DFT results

triclinic MoPt₂Se₂S₃Te in P1 was studied in r²SCAN (remark: doubtful: it includes the strain energy of another functional's geometry), where its formation energy from the elements equals -0.38 eV/atom.

In the lab, Ag3AsO4 (P-43n) shows a formation enthalpy of -634.3 kJ/mol (298 K). rhombohedral silver orthoarsenate (Ag₃AsO₄) in R3c was studied in PBEsol+D3 (remark: doubtful: it includes the strain energy of another functional's geometry), where its formation energy from the elements equals -0.59 eV/atom.

Within SevenNet-l3i5 (machine-learned potential), orthorhombic thallium(I) triiodide (TlI₃) in Pnma is found to have a formation energy from the elements of -0.48 eV/atom.

Within PBEsol, orthorhombic Ca₆AuZn₅ in Cmmm is found to have a formation energy from the elements of -0.30 eV/atom.

monoclinic ScBi₂Se₂S₂Cl in Cm was studied in PBEsol, where its formation energy from the elements equals -0.94 eV/atom.

CdHgZn2Te4 in Cm was studied in PET-OMat-S (machine-learned potential), where its formation energy from the elements equals -0.38 eV/atom.

tetragonal MgAgCu₂ in I4̄m2 was studied in LDA (remark: doubtful: it includes the strain energy of another functional's geometry), where its formation energy from the elements equals -0.04 eV/atom.

Within LDA, monoclinic ZrS₂I₂ in C2/m (remark: doubtful: it includes the strain energy of another functional's geometry) is found to have a formation energy from the elements of -1.27 eV/atom.

triclinic Ag₂PdSnF₈ in P1̄ was studied in PBEsol, where its formation energy from the elements equals -1.58 eV/atom.

tetragonal NbRu₅Si₄ in P4/mmm was studied in PBEsol, where its formation energy from the elements equals -0.65 eV/atom.

tetragonal CsAgBr₃ in I4/mmm was studied in r²SCAN, where its formation energy from the elements equals -1.21 eV/atom.

hexagonal MgLaAg₂ in P6₃/mmc was studied in PBEsol, where its formation energy from the elements equals -0.28 eV/atom.

Within r²SCAN, orthorhombic V₆Cr₅Al in Immm is found to have a formation energy from the elements of -0.01 eV/atom.

Within PBEsol, monoclinic Ba₅CaO₆ in C2/m (remark: doubtful: two programs disagree under PBEsol) is found to have a formation energy from the elements of -2.67 eV/atom.

Within r²SCAN, tetragonal LaIr₄B₄ in P4₂/n is found to have a formation energy from the elements of -0.64 eV/atom.

hexagonal Fe₃Co₇ in P6̄m2 was studied in r2SCAN-L (remark: doubtful: it includes the strain energy of another functional's geometry), where its formation energy from the elements equals 0.07 eV/atom.